Computed values

## trigonal C1 Ga1 Hf1 Zr1 in P3m1
HSE06 hybrid DFT results
formation enthalpy: -0.87 eV per atom

## rhombohedral Ag2 Fe3 Ge1 in R-3m
r2SCAN meta-GGA results
remark: not the ground state; doubtful: it includes the strain energy of another functional's geometry
formation enthalpy: 0.24 eV per atom

## Nb3WS6 in R3
DFT (PBEsol) results
formation enthalpy: -0.96 eV per atom

## rhombohedral C2 Li1 Mn1 O6 in R-3
r2SCAN meta-GGA results
formation enthalpy: -1.76 eV per atom

## cubic Co8 Hf1 Nb3 Ru4 in Pm-3m
HSE06 hybrid DFT results
remark: doubtful: it includes the strain energy of another functional's geometry
formation enthalpy: -0.18 eV per atom

## tetragonal Ag1 Au1 Sn4 in P4/mmm
DFT (PBEsol) results
formation enthalpy: -0.07 eV per atom

## rhombohedral Al7 As2 Sb5 in R3m
DFT (PBEsol) results
formation enthalpy: -0.17 eV per atom

## Pd3Si4 in R-3m
optB88-vdW results
remark: doubtful: it includes the strain energy of another functional's geometry
formation enthalpy: -0.21 eV per atom

## tetragonal Co2 In3 Ni1 in P4/mmm
r2SCAN meta-GGA results
remark: doubtful
formation enthalpy: 0.06 eV per atom

## tetragonal Al6 Mo1 Nb1 in P4/mmm
DFT (PBEsol) results
formation enthalpy: -0.35 eV per atom

## MoZr2TiN2 in Amm2
PET-OMat-S (machine-learned potential) results
formation enthalpy: -1.09 eV per atom

## tetragonal Al5 Nb1 Pt1 Ru5 in I-4m2
MS0 results
formation enthalpy: -0.89 eV per atom

## hexagonal Ge2 Pd6 Sc1 in P-62m
r2SCAN+rVV10 results
formation enthalpy: -0.58 eV per atom

## tetragonal Cd1 Ge1 K2 Se4 in I-4
HSE06 hybrid DFT results
formation enthalpy: -0.89 eV per atom

## orthorhombic magnesium metatitanate in Cmcm
AM05 results
remark: doubtful: it includes the strain energy of another functional's geometry
formation enthalpy: -2.82 eV per atom
observed: MgTiO3 (geikelite, R-3): formation enthalpy = -1572.8 kJ/mol (298.15 K)

## cubic Ba2 Ir1 O6 in Fm-3m
r2SCAN meta-GGA results
formation enthalpy: -1.74 eV per atom